r²SCAN run on CrN in P-6m2 finished: paramagnetic Curie–Weiss temperature = 475 K
r²SCAN run on RbMnO2 in P-1 finished: paramagnetic Curie–Weiss temperature = -395 K
r²SCAN run on Pt2MoV in Cmmm, #65 finished: paramagnetic Curie–Weiss temperature = 16 K
r²SCAN run on V2NbSe4 in C2/m, #12 (remark: With all its spins parallel, the crystal lies 76 meV per spin above this order in r2SCAN, which is far more than in the model. So its spins don't follow the model, and none of these values can be relied on) finished: paramagnetic Curie–Weiss temperature = 3.0 K
r²SCAN run on ScLa2BaO5 in Immm, #71 finished: paramagnetic Curie–Weiss temperature = -232 K
r²SCAN run on Y8CoZn2 in C2/m finished: paramagnetic Curie–Weiss temperature = 153 K, largest spin-wave velocity = 26 km s⁻¹
r²SCAN run on RhCo2ScC in P4/mmm, #123 (remark: With all its spins parallel, the crystal lies 39 meV per spin above this order in r2SCAN, which is far more than in the model. So its spins don't follow the model, and none of these values can be relied on) finished: paramagnetic Curie–Weiss temperature = 338 K
r2SCAN+U run on Bi2Eu in Cmcm, #63 finished: paramagnetic Curie–Weiss temperature = -46 K
r²SCAN run on Ti4VFe in C2/m finished: paramagnetic Curie–Weiss temperature = -159 K
r2SCAN+rVV10 run on MgGdKTe3 in Cmcm, #63 finished: paramagnetic Curie–Weiss temperature = -7.5 K
r²SCAN run on InRh5V4 in P4/mmm, #123 finished: paramagnetic Curie–Weiss temperature = 95 K
r2SCAN+U run on EuK2SiSe5 in P2_1/c, #14 finished: paramagnetic Curie–Weiss temperature = -0.31 K
r²SCAN run on Mn2Ba2S5 in C2/m, #12 finished: paramagnetic Curie–Weiss temperature = -240 K
r²SCAN run on CaMn2O4-type trimanganese tetraoxide finished: paramagnetic Curie–Weiss temperature = -154 K; vs observed: Mn3O4 (I41/amd): Curie-Weiss temperature = -530 K
r²SCAN run on GaCoSc in P6_3/mmc, #194 finished: paramagnetic Curie–Weiss temperature = -251 K
r2SCAN+U run on EuB2S4 in P2_1/c, #14 finished: paramagnetic Curie–Weiss temperature = 1.3 K
r²SCAN run on Cr3W2Si in R-3m, #166 finished: paramagnetic Curie–Weiss temperature = -143 K
r²SCAN run on SnV4C2S in P-6m2, #187 finished: paramagnetic Curie–Weiss temperature = 25 K, largest spin-wave velocity = 63 km s⁻¹
r2SCAN+U run on Ga3IrEu2 in P6_3/mmc, #194 finished: paramagnetic Curie–Weiss temperature = 54 K
r²SCAN run on Zr3CoIr2Al3 in P-62m finished: paramagnetic Curie–Weiss temperature = -45 K
r²SCAN run on KCu3Cl6 in C2/m finished: paramagnetic Curie–Weiss temperature = -62 K
r2SCAN+U run on Eu8C4N7I9 in P3m1, #156 finished: paramagnetic Curie–Weiss temperature = 6.6 K
r²SCAN run on V2Cr4O9 in P-3c1, #165 finished: paramagnetic Curie–Weiss temperature = -135 K
r²SCAN run on Fe2La2Si2N in C2/m, #12 finished: paramagnetic Curie–Weiss temperature = -1110 K
r²SCAN run on Ni5CuS8 in F-43m, #216 finished: paramagnetic Curie–Weiss temperature = -198 K, quadratic spin-wave dispersion coefficient = 2810 meV Å², exchange stiffness coefficient = 5.9 pJ/m